First-principles data

We ran PBE0-D3(BJ)//ωB97X-D3(BJ) on the gas-phase dissociation GeMe(NH2)3 → Ge(NH2)3 + CH3 (remark: not checked against measurements) and found that its BDE(0 K) is 3.21 eV.
When the gas-phase dissociation SnMe(OMe)2 → Sn(OMe)2 + CH3 is calculated with ωB97M-V//ωB97X-D3(BJ) (remark: not checked against measurements), the BDE(0 K) is 0.78 eV.
We ran ωB97M-V//ωB97X-D3(BJ) on the gas-phase dissociation InCl2(SMe) → InCl2 + SMe (remark: not checked against measurements) and found that its BDE(0 K) is 2.80 eV.
When the gas-phase dissociation SiH2(SMe) → SiH2 + SMe is calculated with PBE0-D3(BJ)//ωB97X-D3(BJ) (remark: not checked against measurements), the BDE(0 K) is 2.91 eV.
We ran CCSD(T)//ωB97X-D3(BJ) on the gas-phase dissociation ZrMeF3 → ZrF3 + CH3 (remark: not checked against measurements) and found that its BDE(0 K) is 3.15 eV.
We ran PBE0-D3(BJ)//ωB97X-D3(BJ) on NiHCl → NiH + Cl (gas phase) (remark: not checked against measurements) and found that its BDE(0 K) is 3.48 eV.
When the gas-phase dissociation CBr3I → CBr2I + Br is calculated with PBE0-D3(BJ)//ωB97X-D3(BJ) (remark: not checked against measurements), the BDE(0 K) is 2.14 eV.
When SiFBrI → SiFBr + I (gas phase) is calculated with B2GP-PLYP-D3(BJ)//ωB97X-D3(BJ) (remark: not checked against measurements), the BDE(0 K) is 1.37 eV.
When SiH$_3$(NH$_2$) → SiH$_2$(NH$_2$) + H (gas phase) is calculated with r2SCAN-D4//ωB97X-D3(BJ) (remark: not checked against measurements), the BDE(0 K) is 3.63 eV.
We ran PBE0-D3(BJ)//ωB97X-D3(BJ) on the gas-phase dissociation SnMe3(vinyl) → SnMe3 + C2H3 (remark: not checked against measurements) and found that its BDE(0 K) is 3.20 eV.
When gas-phase HfF$_4$(PH$_3$) fragmentation yielding HfF$_4$ and PH$_3$ is calculated with B2GP-PLYP-D3(BJ)//ωB97X-D3(BJ) (remark: not checked against measurements), the BDE(0 K) is 0.50 eV.
When the gas-phase dissociation triazole → C2H2N3 (SMILES C1=NC=N[N]1) + H (parent molecule: 1,2,4-triazole) is calculated with PBE0-D3(BJ)//ωB97X-D3(BJ) (remark: not checked against measurements), the BDE(0 K) is 4.61 eV.
When the gas-phase dissociation TaCl4(OSiMe3) → TaCl3(OSiMe3) + Cl is calculated with r2SCAN-D4//ωB97X-D3(BJ) (remark: not checked against measurements), the BDE(0 K) is 4.10 eV.
We ran B2GP-PLYP-D3(BJ)//ωB97X-D3(BJ) on InO$_2$ → InO + O (gas phase) (remark: not checked against measurements) and found that its BDE(0 K) is 2.37 eV.
We ran CCSD(T)//ωB97X-D3(BJ) on the gas-phase dissociation LaO(OH) → La(OH) + O (remark: not checked against measurements) and found that its BDE(0 K) is 7.13 eV.
When gas-phase RhH(CO)$_2$ fragmentation yielding RhH(CO) and CO is calculated with ωB97M-V//ωB97X-D3(BJ) (remark: not checked against measurements), the BDE(0 K) is 1.52 eV.
When the gas-phase dissociation ZrI4 → ZrI3 + I is calculated with B2GP-PLYP-D3(BJ)//ωB97X-D3(BJ) (remark: not checked against measurements), the BDE(0 K) is 3.64 eV.
When the gas-phase dissociation SiMe(NMe2)2 → SiMe(NMe2) + NMe2 is calculated with CCSD(T)//ωB97X-D3(BJ) (remark: not checked against measurements), the BDE(0 K) is 2.22 eV.
When gas-phase YCl$_3$(AsH$_3$) fragmentation yielding YCl$_3$ and AsH$_3$ is calculated with CCSD(T)//ωB97X-D3(BJ) (remark: not checked against measurements), the BDE(0 K) is 0.73 eV.
When the gas-phase dissociation AlMe2(NiPr2) → AlMe(NiPr2) + CH3 is calculated with B2GP-PLYP-D3(BJ)//ωB97X-D3(BJ) (remark: not checked against measurements), the BDE(0 K) is 3.48 eV.
When the gas-phase dissociation SnCl2(py) → SnCl(py) + Cl (py: pyridine) is calculated with PBE0-D3(BJ)//ωB97X-D3(BJ) (remark: not checked against measurements), the BDE(0 K) is 4.02 eV.
We ran B2GP-PLYP-D3(BJ)//ωB97X-D3(BJ) on GeF$_3$I → GeF$_3$ + I (gas phase) (remark: not checked against measurements) and found that its BDE(0 K) is 2.77 eV.
When the gas-phase dissociation CoCp(CO) → Co(CO) + Cp is calculated with r2SCAN-D4//ωB97X-D3(BJ) (remark: not checked against measurements), the BDE(0 K) is 3.87 eV.
We ran ωB97M-V//ωB97X-D3(BJ) on the gas-phase dissociation SbH2(OiPr) → SbH2 + OiPr (remark: not checked against measurements) and found that its BDE(0 K) is 2.72 eV.